Computed values

r²SCAN predicts that copper silver phosphide (Cu5AgP) [P4/mmm] has an optical reflectivity at a wavelength of 589 nm of 59.11 %, a n(589 nm) of 2.285, a k at 589 nm of 3.400, a n(193 nm) of 1.233 and a k at 193 nm of 1.615. r²SCAN gives AuCu3 [P4/nmm] an optical reflectivity at a wavelength of 589 nm of 71.07 %, a k at 589 nm of 3.414 and a k at 193 nm of 1.531. v2-sregTM predicts that strontium lutetium indium telluride (Sr2LuInTe4) [P2/m] (at a pressure of 3 GPa) has an optical reflectivity at a wavelength of 589 nm of 31.56 %, a n(589 nm) of 3.351, a k at 589 nm of 0.809, a n(193 nm) of 1.230 and a k at 193 nm of 2.158. BEEF-vdW gives In2AlSb2As [P3m1] an optical reflectivity at a wavelength of 589 nm of 40.73 %, a n(589 nm) of 3.683, a k at 589 nm of 1.711, a n(193 nm) of 0.760 and a k at 193 nm of 1.990. GGA-PBEsol gives intermetallic Ru4Pd4Ni [I4/mmm] (uniaxial strain ε = +1% along [001]) an optical reflectivity at a wavelength of 589 nm of 77.49 %, a n(589 nm) of 2.626, a k at 589 nm of 5.790, a n(193 nm) of 0.782 and a k at 193 nm of 2.095. GGA-PBEsol gives Al4N2AsSb [P-4m2] (remark: doubtful) an optical reflectivity at a wavelength of 589 nm of 22.98 % and a n(589 nm) of 1.445. AM05 predicts that cubic TiS2 [Fd-3m] has an optical reflectivity at a wavelength of 589 nm of 38.33 %, a n(589 nm) of 2.284, a k at 589 nm of 2.007, a n(193 nm) of 1.015 and a k at 193 nm of 1.762. When TiS2 (P-3m1) is measured, the refractive index is 3.79 (at 589 nm, only one index listed). GGA-PBEsol gives silver cadmium tin telluride (Ag2CdSnTe4) [I-42m] (uniaxial strain ε = +1% along [001]) an optical reflectivity at a wavelength of 589 nm of 30.51 %, a n(589 nm) of 3.234, a k at 589 nm of 0.830, a n(193 nm) of 1.204 and a k at 193 nm of 2.011. GGA-PBEsol gives Nb3Al2 [P4/mbm] (at 10 GPa) an optical reflectivity at a wavelength of 589 nm of 53.01 %, a n(589 nm) of 3.720, a k at 589 nm of 3.064, a n(193 nm) of 1.546 and a k at 193 nm of 1.776. r²SCAN predicts that Ga5N2AsSb2 [I-4m2] has an optical reflectivity at a wavelength of 589 nm of 26.11 %, a n(589 nm) of 2.760, a k at 589 nm of 0.896, a n(193 nm) of 1.625 and a k at 193 nm of 2.183. GGA-PBEsol gives barium magnesium silicide (Ba2Mg5Si3) [P4mm] an optical reflectivity at a wavelength of 589 nm of 52.70 %, a n(589 nm) of 3.837, a k at 589 nm of 3.009, a n(193 nm) of 0.595 and a k at 193 nm of 1.777. GGA-PBEsol predicts that PrRhNiGeSb [P4/nmm] has an optical reflectivity at a wavelength of 589 nm of 53.60 %, a n(589 nm) of 2.841, a k at 589 nm of 3.121, a n(193 nm) of 1.917 and a k at 193 nm of 1.943. GGA-PBEsol predicts that iron aluminum silicide (Fe4AlSi3) [P4/mmm] ((100) in-plane biaxial strain of -1.6%) has an optical reflectivity at a wavelength of 589 nm of 53.04 %, a n(589 nm) of 3.321, a k at 589 nm of 3.101, a n(193 nm) of 3.133 and a k at 193 nm of 1.843. r²SCAN predicts that Hf4CdC2As [P-6m2] has an optical reflectivity at a wavelength of 589 nm of 44.11 %, a n(193 nm) of 1.992 and a k at 193 nm of 1.771. GGA-PBEsol predicts that intermetallic RuNiPt5Al [Pmm2] has an optical reflectivity at a wavelength of 589 nm of 66.05 %, a n(589 nm) of 2.809, a k at 589 nm of 4.311, a n(193 nm) of 1.622 and a k at 193 nm of 1.566. rMS-RPBEl gives lead iron tantalum oxide (Pb2FeTaO6) [P4/mmm] (remark: not the ground state) an optical reflectivity at a wavelength of 589 nm of 25.64 %, a n(589 nm) of 3.048, a k at 589 nm of 0.106, a n(193 nm) of 1.952 and a k at 193 nm of 1.905. rSCAN gives Hg3GeS2Se2 [Cmmm] an optical reflectivity at a wavelength of 589 nm of 40.77 %, a n(589 nm) of 3.425, a k at 589 nm of 1.884, a n(193 nm) of 1.044 and a k at 193 nm of 1.692. rev-vdW-DF2 gives SnMo3S2Se6 [P3m1] an optical reflectivity at a wavelength of 589 nm of 44.40 %, a n(589 nm) of 4.437, a k at 589 nm of 1.537, a n(193 nm) of 1.317 and a k at 193 nm of 2.024. WC predicts that alpha-TiAu has an optical reflectivity at a wavelength of 589 nm of 58.02 %, a n(589 nm) of 3.324, a k at 589 nm of 3.603, a n(193 nm) of 1.357 and a k at 193 nm of 2.233. MS1 gives Hf3In [P63/mmc] an optical reflectivity at a wavelength of 589 nm of 52.10 %, a n(589 nm) of 2.947, a k at 589 nm of 3.005, a n(193 nm) of 1.589 and a k at 193 nm of 2.108. GGA-PBEsol gives WCu3 [Pmmn] (on the lattice of TiCu3) an optical reflectivity at a wavelength of 589 nm of 55.12 %, a n(589 nm) of 3.762, a k at 589 nm of 3.295, a n(193 nm) of 1.361 and a k at 193 nm of 1.845. LDA gives Y2Zn17 [R-3m] an optical reflectivity at a wavelength of 589 nm of 65.61 %, a n(589 nm) of 4.292, a k at 589 nm of 4.681, a n(193 nm) of 0.407 and a k at 193 nm of 2.052. r²SCAN predicts that zirconium indium nitride (Zr3InN) [Pm-3m] has an optical reflectivity at a wavelength of 589 nm of 46.58 %, a n(589 nm) of 4.493, a k at 589 nm of 1.863, a n(193 nm) of 1.885 and a k at 193 nm of 2.102. G0W0+BSE predicts that hafnium oxide (HfO2) [Pa-3] (same cell size and shape as PtO2) has an optical reflectivity at a wavelength of 589 nm of 14.03 % and a n(589 nm) of 2.198. Measurements on unstrained HfO2 (phase not stated) find a refractive index of 1.95 (infrared). rMS-RPBEl predicts that Ag4Ge [P4/nbm] has an optical reflectivity at a wavelength of 589 nm of 66.78 %, a n(589 nm) of 2.595, a k at 589 nm of 4.281, a n(193 nm) of 0.965 and a k at 193 nm of 1.517. GGA-PBEsol predicts that Ga8P4As3Sb [P3m1] has an optical reflectivity at a wavelength of 589 nm of 38.79 %, a n(589 nm) of 4.263, a k at 589 nm of 0.399, a n(193 nm) of 1.091 and a k at 193 nm of 2.610. r²SCAN predicts that strontium molybdenum oxide (SrMoO3) [I4/mcm] has an optical reflectivity at a wavelength of 589 nm of 87.85 %, a n(589 nm) of 0.112, a k at 589 nm of 1.569, a n(193 nm) of 1.988 and a k at 193 nm of 0.714. rev-vdW-DF2 predicts that MgAl2GeO6 [P-3m1] has an optical reflectivity at a wavelength of 589 nm of 9.216 %, a n(589 nm) of 1.869, a k at 589 nm of 0.058, a n(193 nm) of 2.067 and a k at 193 nm of 0.286. MS2 gives 1T-TiSe2 an optical reflectivity at a wavelength of 589 nm of 37.84 %, a n(589 nm) of 2.047, a k at 589 nm of 1.972, a n(193 nm) of 1.076 and a k at 193 nm of 1.588. When it is measured, the refractive index is 5.92. HSE predicts that CdZn3O4 [P-4m2] (-1.5% biaxial strain in the (001) plane) has an optical reflectivity at a wavelength of 589 nm of 13.45 %, a n(589 nm) of 2.092, a k at 589 nm of 0.327, a n(193 nm) of 1.868 and a k at 193 nm of 0.354. GGA-PBEsol predicts that vanadium niobium germanide (VNbGe2) [P-6m2] (at a pressure of 5 GPa) has an optical reflectivity at a wavelength of 589 nm of 42.51 %, a n(589 nm) of 3.198, a n(193 nm) of 2.292 and a k at 193 nm of 2.644. r²SCAN gives CdAl2HfO6 [P-6m2] (on the lattice of CdGa2HfO6) an optical reflectivity at a wavelength of 589 nm of 8.187 %, a n(589 nm) of 1.794, a k at 589 nm of 0.094, a n(193 nm) of 2.107 and a k at 193 nm of 0.667.